DFT results

When tetragonal titanium dodecaberyllide (TiBe12) in I4/mmm is calculated with rev-vdW-DF2, the mean atomic volume is 8.5 Å³/atom.